When Zn3Hg2Cd3S8 (space group P3m1) (-0.5% uniaxial strain along [0001]) is calculated with r2SCAN, the mean electron mass is 0.14 electron masses.